Computed values

## Ti6Ga2C5 [P-3m1]
DFT (r2SCAN) results
magnetic moment: 0.00 μB/atom

## NaAg3S2 [Fd-3m]
DFT (r2SCAN) results
magnetic moment: 0.00 μB/atom

## LaTi2Rh [Cmcm]
DFT (r2SCAN) results
remark: the magnetic order is undecided
magnetic moment: 0.00 μB/atom

## Rb2HfF6 [P-3m1]
DFT (r2SCAN) results
magnetic moment: 0.00 μB/atom

## Ca2MgH6 [I4/mmm]
DFT (r2SCAN) results
magnetic moment: 0.00 μB/atom

## Ba2LaYPd4 [Pmm2]
DFT (r2SCAN) results
magnetic moment: 0.00 μB/atom

## YSeF [Pmmn]
HSE06+D3 results
magnetic moment: 0.00 μB/atom

## La3Rh4Cu4 [Immm]
DFT (r2SCAN) results
magnetic moment: 0.00 μB/atom

## Na3BaLaO4 [C2/m]
DFT (r2SCAN) results
magnetic moment: 0.00 μB/atom

## LiLa2FeO6 [C2/m]
r²SCAN+U results
magnetic moment: 0.00 μB/atom

## ZnAu2I4 [I4_1/a]
r²SCAN+rVV10 results
magnetic moment: 0.00 μB/atom

## CdSe2O5 [C2/c]
DFT (r2SCAN) results
magnetic moment: 0.00 μB/atom

## Rb3Cu3As2 [P6_3mc]
r²SCAN+rVV10 results
magnetic moment: 0.00 μB/atom

## CdSc2S4 [Fd-3m]
DFT (r2SCAN) results
magnetic moment: 0.00 μB/atom

## ThUGa6 [Fm-3m]
DFT-PBE results
magnetic moment: 0.32 μB/atom

## Cs2S3 [Cmc2_1]
r²SCAN+rVV10 results
magnetic moment: 0.00 μB/atom

## NaLuTiO4 [P-42_1m]
r²SCAN+rVV10 results
magnetic moment: 0.00 μB/atom

## AlSi5As8 [P-42m]
DFT (r2SCAN) results
magnetic moment: 0.00 μB/atom

## KVO3·H2O [Pnma]
DFT (r2SCAN) results
magnetic moment: 0.00 μB/atom

## breithauptite (NiSb) [P63/mmc]
DFT-PBE results
magnetic moment: 0.00 μB/atom

## ThSn2 [Cmcm]
DFT-PBE results
magnetic moment: 0.00 μB/atom

## BiSn7F32 [P4/mmm]
optB86b-vdW results
magnetic moment: 0.00 μB/atom

## AgPb7I16 [C2/m]
rev-vdW-DF2 results
remark: the magnetic order is undecided
magnetic moment: 0.04 μB/atom

## TlPb2Br4Cl3 [C2/m]
DFT (r2SCAN) results
magnetic moment: 0.00 μB/atom

## CeRhAs [Pnma]
r²SCAN+rVV10 results
magnetic moment: 0.00 μB/atom

## UCoGe3 [I4mm]
DFT (r2SCAN) results
magnetic moment: 0.00 μB/atom

## NiAs-type NiBi
DFT-PBE results
magnetic moment: 0.00 μB/atom

## La3Mg3Ni2Au [Pnma]
DFT (r2SCAN) results
magnetic moment: 0.00 μB/atom

## Hf2GaSb3 [P-4m2]
r²SCAN+rVV10 results
magnetic moment: 0.00 μB/atom

## SrAuI [R-3m]
vdW-DF-cx results
magnetic moment: 0.00 μB/atom

## B11 TiAu [P4/nmm]
r²SCAN+rVV10 results
magnetic moment: 0.00 μB/atom

## PrZr2F11 [Ibam]
DFT (r2SCAN) results
remark: 4f moments left out
magnetic moment: 0.00 μB/atom